Calculated properties

AM05 predicts that the yttrium gold oxide YAuO2 (P63/mmc, no. 194) (uniaxial strain ∥ [11-20]: +3%) has an electron effective mass of 0.43 m0. DFT (LDA) predicts that TaMo3S7Te (P3m1, no. 156) has a D(E) averaged from about 0.4 eV below to about 0.4 eV above EF of 0.227 states/eV per atom.